We ran rev-vdW-DF2 on Pd substituting for In (site 2 of 2) in gamma-InSe [R3m] (1 in 14) and found that its net spin magnetization integrated over the cell is 0.972 Bohr magnetons and its largest single-site spin moment (m_max) is 0.313 Bohr magnetons.
When the (11-20) surface of Ru-Ir-Co compound Ru2IrCo4 [R3m] (film 6.5 angstroms in thickness) is calculated with DFT (PBEsol), the vacuum work function is 4.63 eV.